Calculations on ordered Ta2.5Nb0.5Sb (space group P-4m2) with r²SCAN yield a closest Ta–Nb contact distance of 2.63 Å, a d_NN(Ta–Ta) of 2.63 Å and a closest Ta–Sb contact distance of 2.94 Å. With r2SCAN+rVV10, we obtain for the rubidium dysprosium chloride RbDy2Cl7 (space group Pnma) a closest Dy–Cl contact distance of 2.67 Å and a closest Rb–Cl contact distance of 3.39 Å. Calculations on Fe2CrAl (space group P4mm) with r²SCAN yield a closest Fe–Cr contact distance of 2.42 Å and a closest Fe–Al contact distance of 2.51 Å. With r²SCAN, we obtain for Ba3Sr4Ca4 (space group C2/m) a d_NN(Ca–Ca) of 4.03 Å, a d_NN(Ba–Ba) of 4.05 Å and a d_NN(Sr–Sr) of 4.05 Å. With r²SCAN, we obtain for TaW2Mo (space group Immm) a closest W–Mo contact distance of 2.74 Å and a closest Ta–Mo contact distance of 2.76 Å. Calculations on AcSnH (space group Cmcm) with r²SCAN yield a closest Ac–H contact distance of 2.63 Å and a d_NN(Sn–Sn) of 2.88 Å. Calculations on ordered Na0.5Li0.5GaSe2 (space group I-4) with r2SCAN+rVV10 yield a closest Ga–Se contact distance of 2.40 Å, a closest Li–Se contact distance of 2.63 Å and a closest Na–Se contact distance of 2.79 Å. Calculations on intermetallic Zr5Ga4 (space group P63/mcm) with r²SCAN yield a closest Zr–Ga contact distance of 2.71 Å and a d_NN(Zr–Zr) of 2.88 Å. Calculations on the barium hafnium sulfide BaHf4S8 (space group R-3m) with r2SCAN+rVV10 yield a closest Hf–S contact distance of 2.54 Å and a closest Ba–S contact distance of 3.09 Å. Calculations on intermetallic Sc2MgPd4Sn (space group R-3m) with r²SCAN yield a closest Mg–Pd contact distance of 2.77 Å, a closest Sc–Pd contact distance of 2.78 Å and a closest Pd–Sn contact distance of 2.83 Å. Calculations on Na4Sn4(C2O4)3F6 (space group P-1) with r²SCAN yield a closest C–O contact distance of 1.23 Å, a closest Sn–F contact distance of 2.06 Å and a closest Na–F contact distance of 2.21 Å. Calculations on the strontium chromium vanadium oxide Sr2CrVO6 (space group Fm-3m) with r2SCAN+U yield a closest V–O contact distance of 1.88 Å, a closest Cr–O contact distance of 1.96 Å and a closest Sr–O contact distance of 2.72 Å. Calculations on Hf2FeRu (space group P4/mmm) with r²SCAN yield a closest Hf–Fe contact distance of 2.76 Å and a closest Hf–Ru contact distance of 2.76 Å. Calculations on TiIrAl (space group P63/mmc) with r²SCAN yield a closest Ir–Al contact distance of 2.53 Å and a d_NN(Ti–Ti) of 2.68 Å. Calculations on intermetallic VCoIrZn (space group F-43m) with r²SCAN yield a closest Co–Zn contact distance of 2.55 Å, a closest V–Co contact distance of 2.55 Å and a closest V–Ir contact distance of 2.55 Å. Calculations on intermetallic LaMgPd4In2 (space group R-3m) with r²SCAN yield a closest Mg–Pd contact distance of 2.61 Å, a closest Pd–In contact distance of 2.73 Å and a closest La–Pd contact distance of 3.16 Å.